| Compound | Method | Remark | Harmonic heat capacity (100 K) [J/(g K)] | Harmonic heat capacity (150 K) [J/(g K)] | Harmonic heat capacity (200 K) [J/(g K)] | Harmonic heat capacity (250 K) [J/(g K)] | Harmonic heat capacity (300 K) [J/(g K)] | Harmonic heat capacity (400 K) [J/(g K)] |
|---|---|---|---|---|---|---|---|---|
| amorphous Co50Fe36B14 | r2SCAN meta-GGA | a learned potential made the glass | 0.230 | 0.324 | 0.378 | 0.410 | 0.430 | 0.453 |